Calculated properties

h-boron nitride, vacancy-H pair (V(N)–H(i)), at the measured lattice, charge -1, spin 1/2, about Cs symmetry, nucleus: B with 2 N at 1.48 to 1.58 Å and 1 B at 1.86 Å, with the most spin, mean of 2 alike by PBEsol on HSE06 geometries → isotropic ¹¹B hyperfine coupling constant 14.3 MHz, ¹¹B anisotropic hyperfine constant b (A∥ = a + 2b) 18.1 MHz, ¹¹B quadrupolar coupling constant CQ 1.96 MHz, atomic spin population (Voronoi partitioning) 0.278 electrons